DFT results

ordered Si0.5Ge0.5 [Iba2] | PBEsol | density of states within about 0.4 eV of the Fermi level: 0.205 states/eV per atom | highest zone-centre vibration of the computed cell: 423.3 cm⁻¹ | energy of mixing from Si and Ge in the Ia-3 structure: 18.92 meV/atom
VMo3Cu4Al4 [I4mm], at 16 GPa | HSE06 | density of states within about 0.4 eV of the Fermi level: 0.319 states/eV per atom
Nb2Cu3Ag [P-6m2] | BLYP | density of states within about 0.4 eV of the Fermi level: 0.408 states/eV per atom
MnB2 (manganese diboride) [P6_3/mmc] | r2SCAN+SOC | density of states within about 0.4 eV of the Fermi level: 0.393 states/eV per atom | largest spin moment on one atom: 2.082 μB | largest orbital moment on one atom, in size: 0.010 μB; vs observed: MnB2 (P6/mmm): ordered moment 2.6 μB (for Mn, 77 K)